Simulation summary

Q: What does LAK with a full core hole on r2SCAN geometries give for an O atom (neighbours Ga at 1.86 Å (which has 3 O), Ga at 1.89 Å (5 O), Zn at 1.93 Å (4 O); 2.48 Å from the defect) at an O vacancy (charge 0; the missing O was bonded to 2 Ga and 1 Zn; nearest metals Ga at 1.5 Å, Ga at 1.6 Å, Zn at 2.1 Å, Zn at 3.4 Å and Ga at 3.5 Å) in amorphous multicomponent oxide with In, Ga and Zn cations in a mole ratio of 1:2:1 (remark: such values missed their lab check; a learned potential made the glass)?
A: The shift of the onset of the O K-edge absorption (relative to the same atom without the defect) is -0.30 eV and the shift of the centroid of the O K-edge absorption (relative to the same atom without the defect) is -0.03 eV.

Q: What does LAK with a full core hole on r2SCAN geometries give for an O atom (of a hydroxyl; neighbours Zn at 2.04 Å (which has 5 O), Zn at 2.09 Å (4 O), In at 2.15 Å (6 O); H at 1.028 Å; 1.03 Å from the defect) at interstitial H (charge +1; as a hydroxyl; nearest metals Zn at 2.5 Å, Zn at 2.7 Å, In at 2.7 Å, Zn at 2.7 Å and Ga at 2.8 Å) in amorphous In-Ga-Zn oxide (In:Ga:Zn = 1:3:6) (remark: such values missed their lab check; a learned potential made the glass; includes a lasting rearrangement of the glass)?
A: The shift of the onset of the O K-edge absorption (relative to the same atom without the defect) is 1.20 eV and the shift of the centroid of the O K-edge absorption (relative to the same atom without the defect) is 1.09 eV.

Task: estimate the r2SCAN with a full core hole result for an O atom (neighbours Ga at 1.84 Å (which has 4 O), Ga at 1.92 Å (4 O), In at 2.24 Å (5 O), In at 2.46 Å (6 O); 3.13 Å from the defect) at an O vacancy (charge +2; the missing O was bonded to 1 In, 1 Ga and 1 Zn; nearest metals Zn at 1.7 Å, In at 2.1 Å, Ga at 2.9 Å, Zn at 3.2 Å and Zn at 3.5 Å) in a-InGaZnO₄ cooled at a rate of 270 × 10¹² K/s (remark: such values missed their lab check; a learned potential made the glass; includes a lasting rearrangement of the glass).
Answer: shift of the onset of the O K-edge absorption (relative to the same atom without the defect) -0.13 eV and shift of the centroid of the O K-edge absorption (relative to the same atom without the defect) 0.14 eV

Q: What does r2SCAN with half a core hole give for a hydroxyl's O at interstitial H (charge +1) in amorphous In-Ga mixed oxide with a molar In-to-Ga ratio of 3:1 (remark: such values missed their lab check; a learned potential made the glass; some sites aren't minima in HSE06; some sites include a lasting rearrangement of the glass)?
A: The shift of the onset of the O K-edge absorption (relative to the same atom without the defect, mean over 16 sites) is 2.08 eV, the shift of the onset of the O K-edge absorption (relative to the same atom without the defect, lowest of 16 sites) is 1.15 eV, the shift of the onset of the O K-edge absorption (relative to the same atom without the defect, highest of 16 sites) is 2.45 eV, the scatter (1σ) of the shift of the onset of the O K-edge absorption (over 16 sites) is 0.32 eV, the shift of the onset of the O K-edge absorption (relative to the same atom without the defect, mean over the 4 sites where it's bonded to 2 In and 1 Ga) is 2.04 eV and the shift of the onset of the O K-edge absorption (relative to the same atom without the defect, mean over the 9 sites where it's bonded to 3 In) is 2.05 eV.